{"formula": "intermetallic Ag7Ga2", "sg": "P-31m, no. 162", "xc": "DFT (r2SCAN)", "bulk modulus [GPa]": 98}